{"formula": "C2GeSn", "sg": "Cm", "case": "(001) in-plane biaxial strain of +1%, no out-of-plane cell relaxation", "xc": "DFT-PBEsol", "hole effective mass (harmonic mean over directions) [m₀]": 0.367, "energy difference ΔE with respect to the unstrained lattice [meV/atom]": 3.280, "direction-averaged in-plane stress σip (positive for tension) [GPa]": 4.033}